DFT results

r2SCAN shifted to the HSE06 gap gives CsHgPdF5 in Imma a refractive index along the a axis at 589 nm of 1.67, a n_b(589 nm) of 1.74 and a refractive index along the c axis at 589 nm of 1.72. r2SCAN+rVV10 shifted to the HSE06 gap predicts that trigonal Ta3SI7 in P3m1 has a real part of the refractive index at 589 nm with the electric field perpendicular to c of 2.96 and a refractive index along the c axis at 589 nm of 2.44. r2SCAN+U+rVV10 shifted to the HSE06 gap predicts that triclinic TiGaTl2Cl6 in P-1 has a refractive index n at 22° from [010] (λ = 589 nm) of 2.12, a refractive index for 589 nm light polarised at an angle of 52° to the a-axis of 2.16 and a refractive index n for 589 nm light polarised at 56° to the c axis of 2.17. r2SCAN+rVV10 shifted to the HSE06 gap predicts that CsSm2CuSe4 in Cmcm has a refractive index along the a axis at 589 nm of 2.76, a n_b(589 nm) of 2.63 and a refractive index along the c axis at 589 nm of 2.84. r2SCAN shifted to the HSE06 gap predicts that monoclinic NpKCs2O4 in P2/m has a refractive index for 589 nm light polarised at an angle of 51° to the a-axis of 1.83, a refractive index n for 589 nm light polarised at 30° to the c axis of 1.95 and a n_b(589 nm) of 2.04. r2SCAN+rVV10 shifted to the HSE06 gap gives triclinic C10H24Br6Ga2P2 in P-1 a refractive index n at 17° from [010] (λ = 589 nm) of 1.74, a refractive index for 589 nm light polarised at an angle of 33° to the a-axis of 1.79 and a refractive index n for 589 nm light polarised at 23° to the c axis of 1.80. r2SCAN shifted to the HSE06 gap predicts that tetragonal TiBa3O5 in I4/mcm has a real part of the refractive index at 589 nm with the electric field perpendicular to c of 1.98 and a refractive index along the c axis at 589 nm of 2.00. r2SCAN shifted to the HSE06 gap gives orthorhombic PdSrBaF6 in Aea2 a refractive index along the a axis at 589 nm of 1.55, a n_b(589 nm) of 1.55 and a refractive index along the c axis at 589 nm of 1.59.